First-principles data

According to GFN1-xTB (tight binding), SnSi₅Ge₆ (space group No. 5) ((010) in-plane biaxial strain of -2%) has a directional harmonic mean hole mass ⟨1/mh*⟩⁻¹ of 0.179 m0, a strain energy Es of 6.712 meV/atom and an average in-plane normal stress (+ tensile, − compressive) of -2.309 GPa. At the GGA-PBEsol level, Li₂CuTeS₃I (space group No. 8) ((010) in-plane biaxial strain of -1%) shows a directional harmonic mean hole mass ⟨1/mh*⟩⁻¹ of 0.803 m0. At the LAK level, BaPbZr₂O₆ (space group No. 123) (remark: doubtful) shows a directional harmonic mean hole mass ⟨1/mh*⟩⁻¹ of 1.582 m0. According to GLLB-SC, In2GaP3 (space group P3m1) (+1.5% biaxial strain in the (0001) plane) has a directional harmonic mean hole mass ⟨1/mh*⟩⁻¹ of 0.204 m0. According to PBE+D3, CaGaGeH (space group No. 156) has a directional harmonic mean hole mass ⟨1/mh*⟩⁻¹ of 0.138 m0. According to LDA, SrAl₂SnO₆ (space group No. 164) (remark: doubtful) has a directional harmonic mean hole mass ⟨1/mh*⟩⁻¹ of 3.930 m0. At the r2SCAN+SOC level, BaSrHfSnO₆ (space group No. 47) (remark: doubtful) shows a directional harmonic mean hole mass ⟨1/mh*⟩⁻¹ of 1.217 m0. At the rev-vdW-DF2 level, AgNO₂ (space group No. 44) (uniaxial [100] strain of +2.4%) shows a directional harmonic mean hole mass ⟨1/mh*⟩⁻¹ of 1.705 m0, a strain energy Es of 0.096 meV/atom and a tension-positive uniaxial stress of 0.325 GPa. At the GGA-PBEsol level, a two-dimensional crystal of AlSe shows a directional harmonic mean hole mass ⟨1/mh*⟩⁻¹ of 0.761 m0. According to r²SCAN, Al₃P₂As (space group No. 44) has a directional harmonic mean hole mass ⟨1/mh*⟩⁻¹ of 0.334 m0. According to mBJ, Sr₃HfPb₂O₉ (space group No. 65) (remark: doubtful) has a directional harmonic mean hole mass ⟨1/mh*⟩⁻¹ of 1.619 m0. At the r²SCAN level, Al₆Sb₅As (space group No. 6) (uniaxial [100] strain of +1.5%) shows a directional harmonic mean hole mass ⟨1/mh*⟩⁻¹ of 0.205 m0. According to GGA-PBE, ordered In₀.₇₅Ga₀.₂₅P (space group No. 8) ((001) in-plane biaxial strain of +0.75%) has a directional harmonic mean hole mass ⟨1/mh*⟩⁻¹ of 0.134 m0, a strain energy Es of 0.936 meV/atom and an average in-plane normal stress (+ tensile, − compressive) of 0.829 GPa. According to GGA-PBEsol, YAlBN3 (space group P3m1) has a directional harmonic mean hole mass ⟨1/mh*⟩⁻¹ of 0.890 m0. According to GGA-PBE, ordered Ba₀.₅Sr₀.₅TiO₃ (space group No. 38) (uniaxial [001] strain of -1.5%) (remark: doubtful) has a directional harmonic mean hole mass ⟨1/mh*⟩⁻¹ of 1.216 m0. At the GGA-PBEsol level, Sr₂ScNbO₆ (space group No. 38) ((010) in-plane biaxial strain of -3%) (remark: doubtful) shows a directional harmonic mean hole mass ⟨1/mh*⟩⁻¹ of 0.779 m0 and a strain energy Es of 22.99 meV/atom. According to GGA-PBE, HfGeSi2O8 (space group P2) (remark: doubtful) has a directional harmonic mean hole mass ⟨1/mh*⟩⁻¹ of 2.328 m0. According to GGA-PBEsol, Cs₂InBiF₆ (space group No. 225) has a directional harmonic mean hole mass ⟨1/mh*⟩⁻¹ of 0.297 m0. According to GGA-PBEsol, ordered MgSe₀.₇₅Te₀.₂₅ (space group No. 156) has a directional harmonic mean hole mass ⟨1/mh*⟩⁻¹ of 0.499 m0. At the GGA-PBE level, Zr3HfS8 (space group P-4m2) (remark: doubtful) shows a directional harmonic mean hole mass ⟨1/mh*⟩⁻¹ of 0.368 m0. At the GGA-PBEsol level, RbBiTe₂ (space group No. 194) shows a directional harmonic mean hole mass ⟨1/mh*⟩⁻¹ of 1.167 m0, a shear modulus (VRH average) of 14.60 GPa, a Hill Young's modulus EH of 37.16 GPa, a C11 of 44.54 GPa and a C12 of 18.60 GPa. At the GFN1-xTB (tight binding) level, h-BN (space group P63/mmc) (+1.6% uniaxial strain along [11-20], other dimensions held) (remark: doubtful) shows a directional harmonic mean hole mass ⟨1/mh*⟩⁻¹ of 1.271 m0. According to GLLB-SC, GeBi₂Sb₂Te₇ (space group No. 164) has a directional harmonic mean hole mass ⟨1/mh*⟩⁻¹ of 0.077 m0. According to RPBE, LaScO₃ (space group No. 11) (remark: doubtful) has a directional harmonic mean hole mass ⟨1/mh*⟩⁻¹ of 2.198 m0.